DFT results

When a Si atom (bonded to 3 H and N) of intact adsorbed SiH3(NiPr2) on bare AlN(10-10) (coverage 1.08 per nm²) is calculated with HSE06 ΔSCF on r2SCAN+rVV10 geometries (remark: not checked against measurements; at best metastable, as a reacted form is lower), the ΔBE(Si 2p3/2) vs. Si bonded to 3 H and N in SiH3(NiPr2)(g) is 0.52 eV. When a Si atom (in C3H9Si; bonded to 3 C, and to O of the surface) of reacted SiMe3Cl (split into C3H9Si (on O) and Cl (on Zn)) on adsorbate-free wurtzite-type ZnO(10-10) (0.75 nm⁻² coverage) is calculated with r2SCAN ΔSCF on r2SCAN+rVV10 geometries (remark: not checked against measurements; other products may be lower), the ΔBE(Si 2p3/2) vs. Si bonded to 3 C and 1 Cl in Me3SiCl(g) is -0.79 eV, the ΔE_IS(Si 2p3/2) relative to Si bonded to 3 C and Cl in gaseous SiMe3Cl is 0.34 eV and the relaxation contribution to the Si 2p3/2 BE shift relative to Si bonded to 3 C and Cl in the free SiMe3Cl molecule is -1.13 eV. We ran PBEsol ΔSCF on r2SCAN+rVV10 geometries on a Si atom (in C3H9Si; bonded to 3 C, and to O of the surface) of reacted SiMe3(NHSiMe3) (split into C3H10NSi (on Hf) and C3H9Si (on O)) on bare m-HfO2(001) surface (0.95 nm⁻² coverage) (remark: not checked against measurements; the surface is metastable, as it has a lower form; other products may be lower) and found that its ΔE_B(Si 2p3/2) vs. gas-phase SiMe3(NHSiMe3) Si bonded to N and 3 C is 0.46 eV.